First-principles data

## IrAc₂ in Pnma, No. 62
r2SCAN results
density: 9.33 g/cc
energy above the lowest-energy combination of other phases: -44 meV per atom
cohesive energy: 5.39 eV/atom
density of states at the Fermi level: 0.60 per eV per atom

## Sn₂CuCoSc₂ in Pmc2₁, No. 26
LDA results
density: 7.23 g/cc
energy above the lowest-energy combination of other phases: 45 meV per atom
density of states at the Fermi level: 0.56 per eV per atom